Simulation summary

low-density a-InGaZnO4 (ρ = 5.24 g/cm³), O atom (bonded to 2 In and 1 Zn at 1.97 to 2.06 Å), pristine, quenched model 7 by LAK on r²SCAN geometries (remark: such values missed their lab check; a learned potential made the glass) -> electric quadrupole coupling constant C_Q of the O-17 nucleus 2.52 MHz
gas-phase reaction NbF5 → NbF4 + F by PBE0-D3(BJ) (remark: not checked against measurements) -> bond dissociation enthalpy at 298 K 503.9 kJ mol⁻¹, ΔS(298 K, 1 bar) for the reaction 151 J/(mol K)